Simulation summary

formula  system  method  remark  result
the reaction Ir(C2H4)2(acac)* → Ir(C2H4)2* + acac* on Ir(211) precovered with 4.4 Al per nm²  1.82 nm² cell, acac: acetylacetonate  r2SCAN+rVV10//rev-vdW-DF2  the same calculation in rev-vdW-DF2 missed its lab check on clean surfaces' barriers; an adsorbed state may be short-lived; the barrier may be far too high, as the path may not begin at the reactant's lowest pose; no saddle was found on the path  energy of the proposed path's top above the adsorbed reactant 0.57 eV
reaction TiBr4* → TiBr3* + Br* on Al-terminated γ-TiAl(110) precovered with 3.7 CH3CH(CH2)CH3 per nm²  supercell area of 1.37 nm²  rev-vdW-DF2  this method missed its lab check on clean surfaces' barriers; the surface itself rearranges; the program warned about an electronic state; an adsorbed state may be short-lived; the layer rearranges into a higher form than its reference, and a lower one may exist; may include a further rebuilding of the surface; getting through the layer probably has a higher barrier; no saddle, as the path falls straight to the products  energy of the proposed path's top above the adsorbed reactant 0.02 eV
surface reaction CF₂C(O)CHC(CF₃)O* → CF₃C(O)CHC(CF)O* + F* over η2-CuAl(001) (Al/Cu termination, b < c < a setting)  -  optB88-vdW//rev-vdW-DF2  the same calculation in rev-vdW-DF2 missed its lab check; no saddle, as the path falls straight to the products  energy of the proposed path's top above the adsorbed reactant 0.04 eV
AlH(CH₃)₂* → AlH(CH₃)* + CH₃* on Cl-precovered, Al-terminated RuAl(100) (5.6 Cl/nm²)  supercell area of 1.07 nm²  RPBE//rev-vdW-DF2  the barrier may be too high, as the path starts above the reactants' lowest state; the search may have missed a lower arrangement of the layer; no saddle was found on the path  energy of the proposed path's top above the adsorbed reactant 0.75 eV; energy of the proposed path's top above the separately adsorbed products 0.83 eV; energy of the proposed path's top relative to the gas-phase reactant -0.27 eV; energy of the proposed path's top less that on the clean surface, both relative to the gas 0.33 eV
MoO₂I₂* dissociation to MoO₂I* + I* on CH₃/Mo(321) with 7.2 CH₃ species/nm²  supercell area of 1.11 nm²  rev-vdW-DF2  this method missed its lab check on clean surfaces' barriers; the layer rearranges into a higher form than its reference, and a lower one may exist; the search may have missed a lower arrangement of the layer; no saddle, and the path may rise further  energy of the proposed path's top above the adsorbed reactant 0.68 eV; energy of the proposed path's top relative to the gas-phase reactant -3.11 eV
HCOOH* dissociation to COOH* + H* on C₂H₅/Ru(0001) with 4.9 C₂H₅ species/nm²  supercell area of 1.02 nm²  RPBE//rev-vdW-DF2  the layer has a lower arrangement that the search missed; the search may have missed a lower arrangement of the layer; the barrier may be far too high, as the top wasn't joined to the reactant; no saddle, as the path falls straight to the products; the reactant is unbound in this method, so this means little  energy of the proposed path's top above the adsorbed reactant 0.54 eV
dissociation of adsorbed O₃ into adsorbed O₂ and O on Ni(111)  -  rev-vdW-DF2  this method missed its lab check; a stray imaginary mode, so a lower structure may lie near; it probably has a faster way to split; no saddle, as the path falls straight to the products; further bonds break past the saddle  energy of the proposed path's top above the adsorbed reactant 0.00 eV